Calculated properties

A molybdenum substitutional on hafnium (site 2 of 2) in Hf2Zr2WC5 (R3m, no. 160) (1 out of 6) was studied in PET-OMat-S (machine-learned potential) (remark: doubtful: the cells may differ in a second way, such as a distortion that only some of them made, so their differences needn't come from the stated change), where its substitution energy equals 2.04 eV.